First-principles data

[RPBE//r2SCAN+rVV10] fluorinated monoclinic ZrO₂(001), with 7.5 bridging F per nm², after adsorbing 3.7 HF per nm², removal of one surface atom as H2O(g), simulation cell with a 1.07 nm² cross-section parallel to the surface (remark: not checked against measurements; an upper bound): minimum removal energy over the sites sampled, any ligands coming from the surface = 1.23 eV
[r2SCAN+rVV10] La,F-codoped monoclinic Hf₀.₅Zr₀.₅O₂ (P21/c) with La on 3.12% of cation sites and F on 1.56% of anion sites, zero pressure, one Zr₁₆Hf₁₅LaO₆₃F SQS (remark: not checked against measurements): pseudocubic short-axis length = 5.134 Å, intermediate pseudocubic lattice constant = 5.225 Å, pseudocubic long-axis length = 5.288 Å
[r2SCAN+rVV10] hydroxylated monoclinic HfO₂(-111) surface (2.3 terminal OH/nm², 2.3 bridging OH/nm²), C atom (in C2H7HfNO; bonded to 3 H and N; one of 2 alike) of the adsorbed product of the step (O)2Hf(NMe2)2* + H2O → (O)2Hf(NMe2)(OH)* + HNMe2 (earlier: Hf(NMe2)4 binds at O-H and loses NMe2 as HNMe2, then the grafted group loses NMe2 as HNMe2 to another O-H), surface coverage 0.76 nm⁻² (remark: the product may have lower forms): d_min(C–H) = 1.09 Å, maximum C–H bond length = 1.10 Å, bond distance R(C–N) = 1.47 Å, vertical distance above the highest heavy atom of the adsorbate-free surface = 1.5 Å
[r2SCAN with HSE06 band edges] beta-Si₃N₄, Mn_Si defect, under the most favourable growth conditions for the dopant, Δμ_Mn = -0.65 eV and Δμ_Si = -1.6 eV relative to the elemental phases (remark: an unsure finite-size correction; not checked against measurements): defect formation energy at the valence band maximum (q = -3) = 14.54 eV